First-principles data

Hf4RhAu in P4/mmm was studied in WC, where its density of states within about 0.4 eV of the Fermi energy equals 0.629 states/eV per atom.